Computed values

Calculations on L10 PdZn with DFT-PBEsol yield a bulk modulus of 168 GPa.
Calculations on B4As3N (P-43m) with PET-OMAD-S (machine-learned potential) yield a bulk modulus of 173 GPa.
Calculations on SrHgO2 (R-3m, No. 166) (biaxially strained by +1.5% in the (0001) plane) with DFT-PBEsol yield a bulk modulus of 57 GPa.
With PET-OMAD-S (machine-learned potential), we obtain for ZrNi2Si2 (I4/mmm, No. 139) a bulk modulus of 167 GPa.
Calculations on Mg4Ag4Bi3Sb (P-43m, No. 215) with PET-OMAD-S (machine-learned potential) yield a bulk modulus of 56 GPa.
Calculations on Mg6SbAs3 (Cm, No. 8) with PET-OMAD-S (machine-learned potential) yield a bulk modulus of 49 GPa.
Calculations on RuIr (P4/mmm, No. 123) with MACE-MPA-0 (machine-learned potential) yield a bulk modulus of 392 GPa.
With DFT-PBEsol, we obtain for In3P2Sb (Imm2, No. 44) a bulk modulus of 57 GPa.